At the r2SCAN level, an O atom (bonded to 3 In and 1 Ga; 3.79 Å from the defect) at interstitial H (charge -1; as a hydroxyl; nearest metals Zn at 2.3 Å, Ga at 2.5 Å, Zn at 2.8 Å, Ga at 2.9 Å and Ga at 3.2 Å) in amorphous InGaZnO4 (remark: such values missed their lab check; a learned potential made the glass; it may ionize in a larger cell; metals trap two of the electrons, and in HSE06 such forms are almost never as stable as charge +1; includes a lasting rearrangement of the glass; the sign means little, as η is near 1) shows a ¹⁷O NMR quadrupolar coupling parameter C_Q of -2.09 MHz and an electric field gradient asymmetry parameter of 0.99.